Within DFT (r2SCAN), substitutional N at the O site in amorphous InGaZnO4 (charge 0, with N bonded to Ga at 1.89 Å, Zn at 1.95 Å, In at 2.20 Å) (remark: a learned potential made the glass) is found to have a Bader charge of that N of -1.13 e.